Task: estimate the DFT-PBEsol result for Sr2AsF (space group P4/mmm, No. 123) (under biaxial strain of -3% in the (001) plane, other dimensions fixed).
Answer: mean in-plane stress, positive in tension -5.251 GPa

Q: What does DFT-PBEsol give for ScInN2 (space group Pmm2) (+1.5% biaxial strain in the (001) plane, other dimensions held)?
A: The mean in-plane stress, positive in tension is 6.624 GPa.

Task: estimate the DFT-PBEsol result for Ba2SrPbO (space group P4/mmm) (+2.4% biaxial strain in the (001) plane).
Answer: mean in-plane stress, positive in tension 1.566 GPa

Q: What does DFT-PBE give for Ge3Si3N8 (space group Pm, No. 6) (+3% equibiaxial strain in (100))?
A: The mean in-plane stress, positive in tension is 10.29 GPa.